Simulation summary

PBEsol+DMFT run on FeCo5 (P4/mmm), (110) surface, 10.4 Å film finished: max. long-lived d moment (PM state) = 2.678 μB, largest instantaneous d-shell magnetic moment = 2.849 μB
DFT (PBEsol) run on Pd8SnAs2 (P-1) finished: wavenumber of the lowest-lying optical phonon at the Brillouin zone centre (negative if imaginary) = 64.04 cm-1
DFT (PBEsol) run on Y4As3Sb (Cmmm, no. 65) finished: density of electronic states g(E) within roughly 0.4 eV on either side of the Fermi level = 0.147 states/eV per atom
hybrid DFT (HSE06) run on Cs2KInBr4 (I4/mmm, no. 139) finished: G_VRH = 5.92 GPa, Young's modulus E in the Hill approximation = 15.36 GPa, C11 = 28.60 GPa, C12 = 4.96 GPa, C13 = 4.74 GPa, C33 = 28.43 GPa
r2SCAN+D4 run on B4CO4(110) slab (I-4, no. 82), thickness t = 8.1 Å finished: surface energy γ = 1.42 J/m2
DFT (r2SCAN) run on bcc Au finished: density of electronic states g(E) within roughly 0.4 eV on either side of the Fermi level = 0.271 states/eV per atom
DFT (r2SCAN) run on In4PAsSb2 (P-4m2, no. 115), neutral antisite indium on the antimony sublattice (In_Sb), 32-atom supercell, elemental reference states (remark: doubtful) finished: formation enthalpy = 1.46 eV
DFT (PBEsol) run on ZrGaSe (P4/nmm, no. 129), sulfur at the selenium position (S_Se), 1 out of 8 finished: substitutional energy = -0.40 eV